In-substituted polar orthorhombic ZrO<sub>2</sub> with In on 6.25% of cation sites and 1.56% of the O sites vacant to compensate it, (001) layer under equibiaxial strain of +2%, one Zr<sub>30</sub>In<sub>2</sub>O<sub>63</sub> special quasi-random cell, domain-wall-free switching through Pbcm with oxygen displaced across the cation layers by DFT (LDA) (remark: not checked against measurements) -> polarisation switching barrier 143.0 meV per formula unit, E<sub>reversed</sub> − E<sub>initial</sub> (dopants fixed in place) 12.4 meV per formula unit, P<sub>s</sub> = ΔP/2 along the c axis 67.9 μC/cm2
wurtzite Al0.67Sc0.33N with Y on 16.7% of the cation sites, (0001) film at -2% biaxial strain, one quasi-random Al24Sc16Y8N48 cell, uniform polarization reversal through the layered hexagonal structure by HSE06 on r2SCAN+rVV10 geometries (remark: not checked against measurements) -> polarisation switching barrier 279.7 meV per formula unit
Zn-Hf co-doped wurtzite AlN with 16.7% Zn and 16.7% Hf on the cation sites, (0001)-oriented film at 0% biaxial strain, single Al<sub>32</sub>Zn<sub>8</sub>Hf<sub>8</sub>N<sub>48</sub> special quasirandom structure, lowest unconstrained polarization-switching path found for 48 formula units by DFT (r2SCAN) (remark: not checked against measurements) -> polarisation switching barrier 71.4 meV per formula unit
polar orthorhombic (Pca21) HfO2 with Al on 6.25% of the cation sites and H on 3.12% of the anion sites, stress-free, one quasi-random Hf30Al2O62H2 cell, lowest unconstrained path found for polarization reversal in 32 formula units by HSE06 on r2SCAN+rVV10 geometries (remark: not checked against measurements) -> polarisation switching barrier 54.6 meV per formula unit
polar orthorhombic (Pca21) Hf<sub>0.5</sub>Zr<sub>0.5</sub>O<sub>2</sub> with Sn on 6.25% of the cation sites, (111)-oriented film at -2% biaxial strain, single Hf<sub>15</sub>Zr<sub>15</sub>Sn<sub>2</sub>O<sub>64</sub> special quasirandom structure, lowest unconstrained polarization-switching path found for 32 formula units by DFT (LDA) (remark: not checked against measurements) -> polarisation switching barrier 27.0 meV per formula unit
Gd-substituted polar orthorhombic HfO<sub>2</sub> with Gd on 12.5% of cation sites and 3.12% of the O sites vacant to compensate it, (111) layer under equibiaxial strain of 0%, one Hf<sub>28</sub>Gd<sub>4</sub>O<sub>62</sub> special quasi-random cell, domain-wall-free switching through Pbcm with oxygen displaced across the cation layers by DFT (LDA) (remark: not checked against measurements) -> polarisation switching barrier 177.6 meV per formula unit, E<sub>reversed</sub> − E<sub>initial</sub> (dopants fixed in place) 23.9 meV per formula unit, P<sub>s</sub> = ΔP/2 along the c axis 70.4 μC/cm2
Mg-Sn co-doped wurtzite AlN with 25% Mg and 25% Sn on the cation sites, cell relaxed to zero stress, single Al<sub>24</sub>Mg<sub>12</sub>Sn<sub>12</sub>N<sub>48</sub> SQS, lowest-energy polarization inversion path found with no imposed uniformity, 48 f.u. by DFT (PBEsol) (remark: not checked against measurements) -> polarisation switching barrier 79.1 meV per formula unit
wurtzite GaN with Li on 12.5% of the cation sites and Ta on 12.5% of the cation sites, stress-free, one quasi-random Ga36Li6Ta6N48 cell, uniform polarization reversal through the layered hexagonal structure by HSE06 on r2SCAN+rVV10 geometries (remark: not checked against measurements) -> polarisation switching barrier 211.0 meV per formula unit
Mg-Sn co-doped wurtzite GaN with 12.5% Mg and 12.5% Sn on the cation sites, σ = 0, Ga<sub>36</sub>Mg<sub>6</sub>Sn<sub>6</sub>N<sub>48</sub> SQS (one configuration), homogeneous P reversal, wurtzite → h-BN-like → inverted wurtzite by DFT (PBEsol) (remark: not checked against measurements) -> polarisation switching barrier 350.9 meV per formula unit, E<sub>reversed</sub> − E<sub>initial</sub> (dopants fixed in place) -1.8 meV per formula unit, P<sub>s</sub> = ΔP/2 along the c axis 127.2 μC/cm2
polar orthorhombic (Pca21) HfO2 with La on 6.25% of the cation sites and compensating vacancies on 1.56% of the O sites, (001) film at +2% biaxial strain, one quasi-random Hf30La2O63 cell, lowest unconstrained path found for polarization reversal in 32 formula units by HSE06 on r2SCAN+rVV10 geometries (remark: not checked against measurements) -> polarisation switching barrier 39.0 meV per formula unit
wurtzite-type GaN with gadolinium substituted on 33.3% of the cation sites, (0001)-oriented film at -1% biaxial strain, single Ga<sub>32</sub>Gd<sub>16</sub>N<sub>48</sub> special quasirandom structure, lowest unconstrained polarization-switching path found for 48 formula units by DFT (r2SCAN) (remark: not checked against measurements; may be too low) -> polarisation switching barrier 45.6 meV per formula unit
Zn-Hf co-doped wurtzite Al<sub>0.75</sub>Sc<sub>0.25</sub>N with 2.08% Zn and 2.08% Hf on the cation sites, cell relaxed to zero stress, single Al<sub>34</sub>Sc<sub>12</sub>HfZnN<sub>48</sub> SQS, lowest-energy polarization inversion path found with no imposed uniformity, 48 f.u. by DFT (r2SCAN) (remark: not checked against measurements) -> polarisation switching barrier 68.1 meV per formula unit